Computed values

According to DFT (r2SCAN), Al4LaBa in P6/mmm has an energy of formation of -0.39 eV per atom.